DFT results

Task: estimate the PET-OMat-S (machine-learned potential) result for the (001) TiAl4 surface (Immm) (t_film = 21.1 Å).
Answer: surface energy 1.45 J/m²

Q: What does MACE-MPA-0 (machine-learned potential) give for the (010) InGa3P4 surface (Cm) (t_film = 5.9 Å)?
A: The surface energy is 0.65 J/m².

Q: What does rev-vdW-DF2 give for the (10-10) ScAgGe surface (P-62m) (t_film = 3.9 Å) (remark: doubtful: it includes the strain energy of another functional's geometry)?
A: The surface energy is 1.45 J/m².

Task: estimate the r2SCAN+SOC result for the (001) thorium dodecaboride surface (Fm-3m) (t_film = 3.8 Å).
Answer: surface energy 3.39 J/m²